{"compound": "MgZrS3", "space_group": "R-3", "method": "r²SCAN", "shear elastic modulus [GPa]": 35, "elastic modulus [GPa]": 91}
{"compound": "Cr3BeP2", "space_group": "Pmc21", "method": "r²SCAN", "shear elastic modulus [GPa]": 90, "elastic modulus [GPa]": 214}
{"compound": "C14H6N6Se", "space_group": "P-1", "method": "r²SCAN+D4", "shear elastic modulus [GPa]": 5, "elastic modulus [GPa]": 13}
{"compound": "Li6Ni2CuN3", "space_group": "C2/m", "method": "r²SCAN", "shear elastic modulus [GPa]": 46, "elastic modulus [GPa]": 116}
{"compound": "Mn2IrPd5", "space_group": "P4/mmm", "method": "r²SCAN", "shear elastic modulus [GPa]": 70, "elastic modulus [GPa]": 186}
{"compound": "Hf2Mn4Zn3C3", "space_group": "Cmcm", "method": "GGA-PBEsol", "shear elastic modulus [GPa]": 122, "elastic modulus [GPa]": 302}
{"compound": "SrSn2", "space_group": "P-3m1", "method": "r²SCAN", "shear elastic modulus [GPa]": 21, "elastic modulus [GPa]": 54}
{"compound": "Cd3SeS2", "space_group": "Cmc21", "method": "r²SCAN+rVV10", "shear elastic modulus [GPa]": 15, "elastic modulus [GPa]": 42}
{"compound": "AgInSe2", "space_group": "P3m1", "method": "r²SCAN+rVV10", "shear elastic modulus [GPa]": 10, "elastic modulus [GPa]": 28}
{"compound": "Fe2GeSi", "space_group": "P21", "method": "r²SCAN", "shear elastic modulus [GPa]": 105, "elastic modulus [GPa]": 257}
{"compound": "LiZn3Ti2V2N8", "space_group": "P-4", "method": "r²SCAN", "shear elastic modulus [GPa]": 63, "elastic modulus [GPa]": 165}
{"compound": "Ca3Pm3TlCSbN", "space_group": "P4mm", "method": "r²SCAN", "shear elastic modulus [GPa]": 51.4, "elastic modulus [GPa]": 122}
{"compound": "Nb4V3Mn11", "space_group": "P4/mmm", "method": "r²SCAN", "shear elastic modulus [GPa]": 65, "elastic modulus [GPa]": 162}
{"compound": "NaNiCoVO6", "space_group": "C2", "method": "r²SCAN+U", "shear elastic modulus [GPa]": 36, "elastic modulus [GPa]": 92}
{"compound": "MnNb15O11", "space_group": "P4/mmm", "method": "r²SCAN", "shear elastic modulus [GPa]": 105, "elastic modulus [GPa]": 272}
{"compound": "Cd3BeCr8S16", "space_group": "P63mc", "method": "r²SCAN", "shear elastic modulus [GPa]": 37, "elastic modulus [GPa]": 98}
{"compound": "Sc3Ni5Cu7Cd3", "space_group": "P63mc", "method": "r²SCAN+rVV10", "shear elastic modulus [GPa]": 64, "elastic modulus [GPa]": 166}
{"compound": "MgB4O7", "space_group": "P6122", "method": "r²SCAN+rVV10", "shear elastic modulus [GPa]": 154, "elastic modulus [GPa]": 372}
{"compound": "TiRu2O6", "space_group": "Pnnm", "method": "r²SCAN+U", "shear elastic modulus [GPa]": 105, "elastic modulus [GPa]": 277}
{"compound": "spinel LiCo2O4", "method": "r²SCAN", "shear elastic modulus [GPa]": 55, "elastic modulus [GPa]": 148}
{"compound": "Ba2CuNbO6", "space_group": "I41/amd", "method": "r²SCAN", "shear elastic modulus [GPa]": 88, "elastic modulus [GPa]": 221}
{"compound": "Mn", "space_group": "P4132", "method": "r²SCAN", "shear elastic modulus [GPa]": 71, "elastic modulus [GPa]": 158, "measured": "Mn (cubic): Young's modulus = 201 GPa; Mn (α, I-43m): shear modulus = 79.5 GPa"}
{"compound": "Ag4CdFe2TiO8", "space_group": "C2/m", "method": "r²SCAN", "shear elastic modulus [GPa]": 33, "elastic modulus [GPa]": 93}
{"compound": "MoF3", "space_group": "R-3c", "method": "r²SCAN+U+rVV10", "shear elastic modulus [GPa]": 21, "elastic modulus [GPa]": 53}
{"compound": "Ti4ON3", "space_group": "Pm-3m", "method": "r²SCAN", "shear elastic modulus [GPa]": 177, "elastic modulus [GPa]": 440}
{"compound": "Zr2CoRh5", "space_group": "P4/mmm", "method": "r²SCAN", "shear elastic modulus [GPa]": 92, "elastic modulus [GPa]": 241}
{"compound": "Nb3CrSb8", "space_group": "Pm", "method": "r²SCAN", "shear elastic modulus [GPa]": 61, "elastic modulus [GPa]": 147}
{"compound": "LaNb2O6", "space_group": "Pnma", "method": "r²SCAN", "shear elastic modulus [GPa]": 78, "elastic modulus [GPa]": 203}
{"compound": "MgSO3·5H2O", "space_group": "Cm", "method": "r²SCAN+rVV10", "shear elastic modulus [GPa]": 8, "elastic modulus [GPa]": 22}
{"compound": "ZnBeAlSi2BN6", "space_group": "P1", "method": "r²SCAN", "shear elastic modulus [GPa]": 167, "elastic modulus [GPa]": 408}
{"compound": "TlCuFe2Se2S2", "space_group": "I-4m2", "method": "r²SCAN", "shear elastic modulus [GPa]": 20, "elastic modulus [GPa]": 53}
{"compound": "Co2O(PO4)", "space_group": "C2/c", "method": "r²SCAN", "shear elastic modulus [GPa]": 77, "elastic modulus [GPa]": 199}